Simulation summary

| compound | space group | method | average volume per atom [Å³/atom] |
|---|---|---|---|
| RhPdAl2 | P4/mmm | r²SCAN | 13.7 |
| Ra3BaN4H4 | I4mm | r²SCAN | 18.8 |